{"formula": "hexagonal calcium phosphide (Ca3P2)", "sg": "No. 194", "xc": "r²SCAN", "hole mass (harmonic mean over directions) [m_e]": 1.558, "median energy of the optical transitions [eV]": 4.387}